DFT results

TS for the gas-phase reaction of HfCl4 with C6H5OH to give Hf(OC6H5)Cl3 and HCl, singlet path; second reactant: a molecular model of a phenolic hydroxyl; surface modeled: an oxidised carbon mask, or a resist by ωB97X-D3(BJ) → imag. freq. (abs. value) 500 cm-1, total Hirshfeld charge of the reactant 1 fragment -0.01 e
transition state of the gas-phase abstraction Ir(EtCp)(cod) + CH3 → Ir(cyclo[CH2CH2CHCHCH2CHCHCH])(EtCp) + CH4, doublet path; cod: 1,5-cyclooctadiene by ωB97X-D3(BJ) → imag. freq. (abs. value) 1598 cm-1, total Hirshfeld charge of the reactant 1 fragment 0.04 e, α minus β electron population on the first reactant's atoms 0.46
transition state for the gas-phase abstraction reaction ScCl3 + H → ScCl2 + HCl, doublet path by ωB97X-D3(BJ) → imag. freq. (abs. value) 250 cm-1, Sc–H bond length (additional bond between the reactants) 2.45 Å, Mayer bond order (MBO) of the additional Sc–H bond linking the reactants 0.14, total Hirshfeld charge of the reactant 1 fragment -0.15 e, α minus β electron population on the first reactant's atoms 0.95
transition state of the gas-phase reaction MoO2Br2 + Si(OOH)(OSiH3)3 → MoO2(OOSi(OSiH3)3)Br + HBr, singlet path; second reactant: a molecular model of a hydroperoxide; surface modeled: silica by ωB97X-D3(BJ) (remark: another of the model's groups binds in the highest saddle, which may lie too low) → imag. freq. (abs. value) 734 cm-1, Mo–O bond length (additional bond between the reactants) 2.26 Å, Mayer bond order (MBO) of the additional Mo–O bond linking the reactants 0.20, total Hirshfeld charge of the reactant 1 fragment -0.04 e
the transition state of the gas-phase reaction CH3CH2OH + cyclo[NHSiH2NHSiH2] → CH3CH2OSiH2NHSiH2NH2, singlet path; second reactant: a molecular model of a silazane ring of two Si; surface modeled: silicon nitride by ωB97X-D3(BJ) → imag. freq. (abs. value) 506 cm-1, total Hirshfeld charge of the reactant 1 fragment 0.20 e
TS for the gas-phase reaction of Al(CH3)3 with Si(OCH3)(OSiH3)3 to give Al(CH3O)(CH3)2 and Si(CH3)(OSiH3)3, singlet path; second reactant: a molecular model of a methoxy group; surface modeled: silica by ωB97X-D3(BJ) → imag. freq. (abs. value) 63 cm-1, Al–Si bond length (additional bond between the reactants) 2.82 Å, Mayer bond order (MBO) of the additional Al–Si bond linking the reactants 0.12, total Hirshfeld charge of the reactant 1 fragment 0.15 e
transition state of the gas-phase silylation Ti(N(CH3)2)3Cp + SiH4 → Ti(N(CH3)2)3(SiH3) + CpH, singlet path by ωB97X-D3(BJ) → imag. freq. (abs. value) 936 cm-1, Ti–H bond length (additional bond between the reactants) 2.00 Å, Mayer bond order (MBO) of the additional Ti–H bond linking the reactants 0.22, total Hirshfeld charge of the reactant 1 fragment 0.14 e
transition state of the gas-phase reaction HfCp2Cl2 + Si(OH)3(Si(OH)3) → Hf(Si(OH)3)Cp2Cl + SiCl(OH)3, singlet path; second reactant: a molecular model of an oxygen vacancy, which is an Si-Si bond; surface modeled: silica by ωB97X-D3(BJ) (remark: another of the model's groups binds in the highest saddle, which may lie too low) → imag. freq. (abs. value) 154 cm-1, Hf–O bond length (additional bond between the reactants) 2.14 Å, Mayer bond order (MBO) of the additional Hf–O bond linking the reactants 0.57, total Hirshfeld charge of the reactant 1 fragment 0.22 e
transition state of the gas-phase ligand exchange Ru(C2H5)Cp(CO)2 + AlH3 → RuH(C2H5)(CO)2 + AlH2Cp, singlet path, step 1 of 2 by ωB97X-D3(BJ) → imag. freq. (abs. value) 285 cm-1, Ru–Al bond length (additional bond between the reactants) 3.09 Å, Mayer bond order (MBO) of the additional Ru–Al bond linking the reactants 0.14, total Hirshfeld charge of the reactant 1 fragment 0.23 e
the transition state of the gas-phase abstraction Hf(CH3O)4 + H → Hf(CH3O)3(HCHO) + H2, doublet path by ωB97X-D3(BJ) → imag. freq. (abs. value) 1330 cm-1, total Hirshfeld charge of the reactant 1 fragment 0.05 e, α minus β electron population on the first reactant's atoms 0.54
the transition state of the gas-phase addition MoO2Br2 + BH3 → MoH(O)(BH2O)Br2, singlet path, step 2 of 2 by ωB97X-D3(BJ) → imag. freq. (abs. value) 182 cm-1, total Hirshfeld charge of the reactant 1 fragment -0.05 e
activated complex in the gas-phase protolytic reaction between TiCl4 and N2H4 that yields Ti(NH2NH)Cl3 and HCl, singlet path by ωB97X-D3(BJ) → imag. freq. (abs. value) 145 cm-1, Cl–H bond length (additional bond between the reactants) 2.15 Å, Mayer bond order (MBO) of the additional Cl–H bond linking the reactants 0.18, total Hirshfeld charge of the reactant 1 fragment -0.38 e